DFT results

With PET-OMat-S (machine-learned potential), we obtain for Mg2CoRhGa3 (P2/m, No. 10) (2/2 SL) a formation energy of -0.4 eV per atom.
With DFT-r2SCAN, we obtain for Cu5Al (P-62m, No. 189) a formation energy of -0.1 eV per atom.
Calculations on PtAu5 (P4/mmm, No. 123) with EAM (force field) yield a volume of 17 Å³ per atom.
Calculations on ScCu2Ag2Sn (Imm2, No. 44) (1/1 SL) with DFT-PBEsol yield a density of states within about 0.4 eV of the Fermi level of 0.552 states/eV per atom.